First-principles data

## CsPaSe3 (Pm-3m)
r2SCAN shifted to the HSE06 gap+SOC results
direct-transition absorption coefficient α(589 nm): 21 per μm
ideal solar cell efficiency η (thickness L = 0.5 μm, direct absorption): 32.9 %

## Bi2La4SbTe (P2/m)
r2SCAN+rVV10 results
Re(ε) at 633 nm: 10
imaginary permittivity ε″ at 633 nm: 9.4

## SrGa2Te4 (I4/m)
r2SCAN+rVV10 results
Ga–Te nearest-neighbor distance: 2.64 Å
Sr–Te nearest-neighbor distance: 3.34 Å

## CoPbBr4 (Cmcm)
r2SCAN+U+rVV10 results
electric field gradient V_zz at Pb: -13.4 ×10²¹ V/m²
Pb-site field-gradient asymmetry parameter: 0.64
electric field gradient V_zz at Co: 3.42 ×10²¹ V/m²
Co-site field-gradient asymmetry parameter: 0.15
magnitude of e²qQ/h at the Co site: 34.8 MHz
highest pure quadrupole resonance frequency of cobalt: 7.43 MHz

## KPb2Cl5 (P21/c)
r2SCAN+rVV10 results
elastic constant C46: 0.2 GPa

## PtLi2K3F9 (P-3m1)
r²SCAN results
energy above the ground-state hull: 22 meV/atom
cohesion energy: 3.93 eV per atom
D_calc: 4.05 g/cc
formation energy E_f calculated with spin–orbit coupling (SOC): -2.653 eV per atom

## VMn3S6 (R3)
r²SCAN results
plasma frequency ω_p: 1.13 eV
Fermi velocity v_F (rms): 1.81 ×10⁵ m/s
electrical resistivity times electron MFP: 75.2 ×10⁻¹⁶ Ω m²
lowest free-carrier plasma energy: 0.99 eV
ħω_p (max): 1.37 eV
figure of merit ρλ along the optimal transport axis: 53.8 ×10⁻¹⁶ Ω m²

## ZnAl2Se4 (Pm)
r2SCAN+rVV10 shifted to the HSE06 gap results
refractive index n along [010] at λ = 589 nm: 2.48
index of refraction at 589 nm almost perpendicular to the ab-plane: 2.53
principal refractive index at 589 nm (3° from a): 2.57

## Y4CaSi3O13 (P63)
r²SCAN results
formation energy from the elements: -3.6 eV per atom

## SrGe7P12 (R-3)
r²SCAN results
mean Bader atomic volume of strontium: 22.5 Å^3
mean Bader atomic volume of germanium: 16.5 Å^3
mean Bader atomic volume of phosphorus: 24.3 Å^3

## PtTa2C (R-3m)
r²SCAN results
calculated band-gap energy: 0.0 eV

## BaRuB2O6 (R-3c)
r²SCAN results
electric field gradient V_zz at Ba: -6.15 ×10²¹ V/m²
Ba-site field-gradient asymmetry parameter: 0.00
magnitude of e²qQ/h at the Ba site: 35.1 MHz
highest pure quadrupole resonance frequency of barium: 17.5 MHz
electric field gradient V_zz at Ru: -21.0 ×10²¹ V/m²
Ru-site field-gradient asymmetry parameter: 0.00

## Ce3PuO8 (Cmmm)
r²SCAN results
m_h* along c: 2.9 mₑ

## ScAgTe2 (P2/m)
r2SCAN+rVV10 results
electron band mass: 0.60 mₑ

## WO(SO4)2 (P21/c)
r2SCAN+rVV10 shifted to the HSE06 gap results
refractive index n along [010] at λ = 589 nm: 1.75
index of refraction at 589 nm for light polarized 3° from the c-axis: 1.79
RI at 589 nm (almost normal to the bc plane): 1.84

## Pu2H3Cl (P-3m1)
r²SCAN results
magnetization M: 0.0 μ_B/atom

## PdRhSr4 (C2/c)
r²SCAN results
elastic constant C11: 55.0 GPa
elastic constant C12: 13.2 GPa
elastic constant C13: 17.0 GPa
elastic constant C22: 48.0 GPa
elastic constant C23: 17.1 GPa
elastic constant C33: 56.1 GPa

## MnAu3 (Pmmn)
r²SCAN results
product of resistivity and electron mean free path along the least favourable axis: 11.7 ×10⁻¹⁶ Ω m²
charge-current spin polarization P_j: 38 %

## Ga2Rh3La (P6/mmm)
r²SCAN results
position of the reflectivity dip: 410 nm
R_min at the reflectivity dip: 44 %

## BiPd15Mn4 (P4/mmm)
r²SCAN results
formation energy from the elements: -0.3 eV per atom

## CaV4O8 (C2/m)
r2SCAN+U results
magnetisation μ_0M: 0.42 T
spin polarization at the Fermi level: 100 %

## FeMn2 (Cm)
r²SCAN results
remark: metallic, and in good metals electrons carry most of the heat
Pugh's ratio B/G: 1.38
P-wave velocity V_P: 5.14 km/s
speed of sound (transverse waves): 3.12 km/s
Debye-averaged speed of sound: 3.45 km/s
Debye temperature T_D: 437 K
minimum lattice thermal conductivity: 1.1 W/mK

## Sn2Sr (P63mc)
r²SCAN results
interband transition threshold: 0.33 eV
total solar absorptance of an opaque surface: 54 %
T_vis of a 10 nm film: 19 %
energy width ΔE of the hyperbolic window: 0.00 eV
average interband ε₂ between 800 and 2500 nm: 5.2

## Pt2CoFe (P4/mmm)
r²SCAN results
bulk modulus B: 223 GPa